DD-r2SCAN predicts that a nitrogen–silicon divacancy in β-Si3N4 (at the N site with 3 Si neighbors (average distance 1.73 Å), spin moment 1 μB in the 0 charge state and 0 μB in the -1 charge state, with the -1 charge state in a metastable structure) (remark: such values missed their lab check) has a vertical emission energy if radiative (electron capture at charge 0) of 3.65 eV, a vertical photoionization energy (electron release from charge -1) of 5.53 eV, a vertical emission energy if radiative (hole capture at charge -1) of 1.42 eV and a vertical photoionization energy (hole release from charge 0) of 3.30 eV.
rev-vdW-DF2 predicts that CH2C(O)O* → CH2CO* + O* on Pt(111) (remark: not checked against measurements) has a reaction energy (each species adsorbed separately) of 0.04 eV.
ωB97M-V//ωB97X-D3(BJ) predicts that the gas-phase dissociative electron attachment e⁻ + Rh(acac)(C2H4)2 → Rh(acac)(C2H4)⁻ + C2H4 (acac: acetylacetonato) (remark: not checked against measurements) has a thermochemical threshold energy at 0 K of 0.58 eV.
DFT-r2SCAN predicts that an In atom (bonded to 5 O; 2.82 Å from the defect) at interstitial H (charge -1; as H on metal; nearest metals In at 2.0 Å, In at 2.0 Å, In at 2.6 Å, In at 2.8 Å and In at 3.4 Å) in In2O3 in the amorphous state (remark: such values missed their lab check, which had only other elements; a learned potential made the glass; usually not the lowest form at this charge) has a quadrupole coupling C_Q of ¹¹⁵In of -295 MHz and a field-gradient asymmetry η of 0.48.
r2SCAN+rVV10 gives an m-HfO2 (011) slab in vacuum (P21/c, 7 cation layers) (clean slab) (remark: not checked against measurements) a spacing between cation layers 1 and 2 (counted from the face with the higher vacuum level) of 2.037 Å, a spacing between cation layers 2 and 3 (counted from the face with the higher vacuum level) of 1.542 Å, a spacing between cation layers 3 and 4 (counted from the face with the higher vacuum level) of 2.150 Å, a spacing between cation layers 4 and 5 (counted from the face with the higher vacuum level) of 1.488 Å, a spacing between cation layers 5 and 6 (counted from the face with the higher vacuum level) of 2.268 Å and a spacing between cation layers 6 and 7 (counted from the face with the higher vacuum level) of 1.256 Å.
r2SCAN with HSE06 band edges predicts that interstitial Pd in MgO (remark: a lower state may be missing; less sure for a partly filled d or f shell; an unsure finite-size correction; the host's gap may be too narrow) has a transition level above valence band (+3/+2) of 0.51 eV and a transition level below conduction band (+3/+2) of 6.03 eV.
DFT-r2SCAN gives near-interfacial V_O defect with one Cl atom added, a-HfO2 on a-InGa3Zn2O8 (distance from interface 1 into the amorphous InGa3Zn2O8: 0.7 Å) (remark: one site in one model; a nearby site is lower; a lower state of another sort isn't counted; a lower structure may be missing; not checked against measurements) a binding energy (positive if bound) relative to a free Cl atom (Fermi level at the VBM of amorphous InGa3Zn2O8) of 0.85 eV, a binding energy (positive if bound) relative to a free Cl atom (Fermi level at mid-gap of amorphous InGa3Zn2O8) of 1.71 eV and a binding energy (positive if bound) relative to a free Cl atom (Fermi level at the CBM of amorphous InGa3Zn2O8) of 2.56 eV.
LAK + Boltzmann transport with a constant mean free path gives Ni5Ga3Sn2 (space group Cmcm) (crystal structure from r2SCAN, cell edges a, c, b in order of increasing length) (remark: the same calculation in r2SCAN missed its lab check; so anisotropic that a polycrystal's value can lie far from the mean) an apparent carrier density from the size of the mean Hall coefficient at 295 K of 4.26 ×10²² cm⁻³ and a Hall mobility at 295 K per nm of mean free path of 1.10 cm²/(V s).
PBEsol ΔSCF on r2SCAN+rVV10 geometries predicts that a surface Zn atom (bonded to 4 O; 2.6 Å below the adsorbate-free surface's top heavy atom) beside the adsorbed product of the step O-ZrCl3* + H2O → O-ZrCl2(OH)* + HCl (earlier: ZrCl4 binds at O-H and loses Cl as HCl) on amorphous InGaZnO4 with 6.9 OH groups/nm² (adsorption density 0.86 nm⁻²) (remark: its lab check passed, but had no case like this; one small patch, and a learned potential made the glass; the surface is metastable, as it has a lower form; its calibration, in a metal, may not carry over; the product may have lower forms) has a core-level Zn 2p3/2 binding energy (from the vacuum level of the adsorbate-free surface, calibrated to one measured line) of 1025.77 eV.
B3LYP-D4/C-PCM gives the first intermediate in the aqueous cleavage of the Ge-O bond of GeCl3-OGeH3 (a cluster model of GeO2) by acid hydrolysis with H3O⁺ (3 further explicit waters, etchant at 1 mol/L, associative path; at this point: adduct) a Ge-O distance (bond to the leaving group) of 1.785 Å.
DFT-r2SCAN predicts that Cl segregated at the Σ9 (221)[1-10] symmetric tilt grain boundary in fcc Ir (solute concentration at the boundary of 1 atom/0.89 nm²) (remark: only its sign was checked against measurements) has a Rice-Wang change in the work of separation per solute atom (negative if embrittling) (solute at its most stable site on either fracture surface) of -4.97 eV and a change in the work of separation per area (solute at its most stable site on either fracture surface) of -0.90 J/m².
r2SCAN+rVV10 predicts that Mn on W's site beside an adatom of H in free-standing monolayer 2H-WSe2 has a most stable charge with Fermi level in mid gap of 0.00 e.
harmonic transition-state theory on r2SCAN+rVV10//rev-vdW-DF2 gives SiH2CH3* dissociation to CH3* and SiH2* on the silicon-terminated hexagonal MoSi2(10-11) surface (remark: the same calculation in rev-vdW-DF2 missed its lab check on barriers; the barrier may be far too high, as the path may not begin at the reactant's lowest pose) a log10 of the forward rate constant in s⁻¹ (200 °C) of 2.9, a log10 of the forward rate constant in s⁻¹ (300 °C) of 4.5, a log10 of the forward rate constant in s⁻¹ (400 °C) of 5.7 and a log10 of the backward rate constant in s⁻¹ (300 °C, per site at unit coverages) of 2.6.
DFT-HSE06 predicts that a complex of N on the O site and interstitial Cu in α-quartz SiO2 (space group P3221) (charge -1, spin 1/2, about C1 symmetry, nucleus: O with 2 Si at 1.60 to 1.71 Å, 2.74 Å from the atom with the most spin) (remark: this charge is never the stable one) has a net p spin on the atom (in its PAW sphere) of 0.099 electrons.
transition-state theory on CCSD(T)//PBE0-D3(BJ) gives the gas-phase reaction Zn(NMe2)2 + H2O → Zn(NMe2)(OH) + HNMe2 (remark: not checked against measurements; the saddle lies below the separated products; the reactants first form a complex; the barrier from the reactants' complex may be much higher) a log10 of the rate per molecule in s⁻¹ under 100 Pa of the co-reactant (200 °C) of 5.7, a log10 of the rate per molecule in s⁻¹ under 100 Pa of the co-reactant (300 °C) of 5.3 and a log10 of the rate per molecule in s⁻¹ under 100 Pa of the co-reactant (400 °C) of 5.0.
ωB97M-V//PBE0-D3(BJ) gives the gas-phase reaction CH2Br2 → CHBr2 + H a bond dissociation enthalpy at 298 K of 407.4 kJ/mol, a Gibbs energy of reaction at 298 K and 1 bar of 370 kJ/mol, a Gibbs energy of reaction at 500 K and 1 bar of 343 kJ/mol and a Gibbs energy of reaction at 700 K and 1 bar of 316 kJ/mol.
r2SCAN+rVV10//rev-vdW-DF2 gives the conversion of adsorbed CH3CH2OH and adsorbed iodine into adsorbed CH3CH2O and adsorbed HI on Cu(111) (remark: the same calculation in rev-vdW-DF2 missed its lab check; only an estimate, as no saddle converged) an activation barrier from the separately adsorbed reactants of 1.70 eV.
detailed balance with unit sticking on RPBE//rev-vdW-DF2 predicts that Al(CH3)3 adsorbed on Mo(321) (remark: the same calculation in rev-vdW-DF2 missed its lab check on binding energies; some starts fell apart, so it may be short-lived) has a log10 of the desorption rate constant in s⁻¹ (200 °C) of 4.8, a log10 of the desorption rate constant in s⁻¹ (300 °C) of 7.1 and a log10 of the desorption rate constant in s⁻¹ (400 °C) of 8.7.
r2SCAN+rVV10//rev-vdW-DF2 predicts that the reaction CH3OH* → CH3* + OH* on Al-terminated γ-TiAl(110) (remark: the same calculation in rev-vdW-DF2 missed its lab check; the energy of spin polarization is rev-vdW-DF2's; the program warned about an electronic state; the slab's lower magnetic state isn't used) has an activation barrier from the adsorbed reactant of 1.25 eV and an energy of the transition state relative to the gas-phase reactant of 0.44 eV.
DFT-r2SCAN gives an O atom (bonded to 3 In; to 3 In and 1 Zn without the defect; 2.66 Å from the defect) at an O vacancy holding one H (charge +1; as H on metal; the missing O was bonded to 2 In and 2 Zn; nearest metals Zn at 1.9 Å, In at 2.1 Å, In at 2.9 Å, Zn at 3.1 Å and Ga at 3.1 Å) in amorphous oxide with a metal composition of In:Ga:Zn = 3:1:2 (remark: not checked against measurements; a learned potential made the glass; without the cell's charged background, about 0.2 eV higher per unit of positive charge; with the core hole its sign may differ) an initial-state O 1s binding-energy shift (relative to its element's mean in the defect-free film) of -0.57 eV and an initial-state O 1s binding-energy shift (relative to the same atom without the defect) of -0.19 eV.
binary-encounter-Bethe (BEB) theory on Hartree-Fock orbitals with an ωB97M-V threshold predicts that gaseous HfF(NMe2)3 (name: tris(dimethylamido)fluorohafnium) (remark: not checked against measurements; Hartree-Fock's electronic state may differ from DFT's) has a total electron-impact ionization cross section at 70 eV of 27.2 Å², a total electron-impact ionization cross section at 100 eV of 27.0 Å², a total electron-impact ionization cross section at 200 eV of 21.9 Å², a total electron-impact ionization cross section at 500 eV of 13.1 Å² and a total electron-impact ionization cross section at 1000 eV of 7.98 Å².
PBE0-D3(BJ)//ωB97X-D3(BJ) predicts that the vapor-phase elimination of atomic I from TiCl2I to give TiCl2 (remark: not checked against measurements) has a bond dissociation energy at 0 K of 3.04 eV.
transition-state theory on HSE06-D3(BJ)//r2SCAN+rVV10 with a ωB97M-V cluster correction predicts that the reaction SiH2Cl2(g) → SiH2Cl* + Cl* (dissociative adsorption) at the two atoms of one dimer (bare Si and bare Si) on 2×1-reconstructed Si(001), otherwise Cl-terminated (A = 2.36 nm² per surface cell) (remark: r2SCAN+rVV10 missed its lab check on barriers) has a log10 of the rate constant of crossing the barrier in s⁻¹ (from the adsorbed state, 800 °C) of 11.2 and a log10 of the rate constant of crossing the barrier in s⁻¹ (from the adsorbed state, 1000 °C) of 11.3.
r2SCAN+rVV10 predicts that a single HfSe2 sheet on a polar monolayer Ga2Se3 substrate of the α-In2Se3 structure type (1×1 HfSe2 on the tetrahedral side of a 1×1 polar layer strained to match, P toward HfSe2) (remark: not checked against measurements; rough, as the gap is nearly or fully closed) has an interlayer binding energy of 16.80 meV/Å², an interlayer spacing between the facing atomic planes of 3.180 Å and an electron transfer from the polar layer to HfSe2 of 1.13 ×10¹² cm⁻².
PW6B95-D3(BJ)//ωB97X-D3(BJ) gives the gas-phase protolysis SiH2Cl2 + (CH3)2NNH2 → SiHCl2NHN(CH3)2 + H2 (remark: the same calculation in ωB97M-V missed its lab check on activation energies) an activation enthalpy at 298 K (from separated reactants, singlet path) of 136.2 kJ/mol.
r2SCAN+rVV10 on rescaled rev-vdW-DF2 geometries gives the Zn_Co defect 2.1 Å beneath the Al/Co-terminated (110) surface of CoAl (remark: the same calculation in rev-vdW-DF2 missed its lab check on pure metals; the slab may have a lower magnetic state) a substitution energy (Zn taken from solid Zn, Co returned to ferromagnetic solid Co) of 1.00 eV and a segregation energy (from the like site 4.1 Å deep, negative if this site is favored) of -0.68 eV.
HSE06 on r2SCAN geometries predicts that the CTB on (111) in Ge (space group Fd-3m) (free-electron density of 10×10²⁰ /cm³) (remark: not checked against measurements; the cell has little or no gap) has a fault energy of 18.4 mJ/m².
DFT-PBEsol predicts that CaHfO3 with the perovskite structure (monodomain Pnma phase, (110) film biaxially strained by -2%, pseudocubic setting with a ≤ b, fixed-strain response at 0 K) (remark: not checked against measurements) has a lowest principal static permittivity of 24.4, a middle principal static permittivity of 25.5 and a highest principal static permittivity of 29.7.
B2GP-PLYP-D3(BJ)//ωB97X-D3(BJ) predicts that the gas-phase DI channel e⁻ + MoO2H → 2e⁻ + Mo(O)H⁺ + O (remark: not checked against measurements) has a thermochemical threshold energy at 0 K of 14.51 eV.
DD-r2SCAN gives Cd on the Si site in 4H-SiC (at a hexagonal (h) Si lattice site, total spin moment 3 μB in the +1 charge state and 2 μB in the 0 charge state) a transition level above valence band (+1/0) of 0.64 eV and a transition level below conduction band (+1/0) of 2.86 eV.
B3LYP-D4/C-PCM with no outer waters predicts that [Fe(CH3S)(H2O)5]²⁺(aq) (octahedral, sextet, ligand bound by 1 thiol S; ligand, in any protonation state: methanethiolate) (remark: a ligand is largely a radical, so the oxidation state is only formal) has a O-H bond length of the most positive H of 0.972 Å, a zero-point energy of 421.9 kJ/mol and a coordination number of Fe of 6.
r2SCAN on r2SCAN+rVV10 geometries gives one NH3 molecule in amorphous porous organosilicate (SiCOH) with a 2:3 molar ratio of methyl groups to silicon (Si27C18O45H54 structural model) (lowest-energy solute site in one amorphous cell, centred 2.47 Å from the nearest atom of the solute-free host, minimum solute–host separation r(H–O) = 2.39 Å) (remark: not checked against measurements; the glass is a bond-switching model) a solution energy (from the free gas, negative if bound) of -0.22 eV.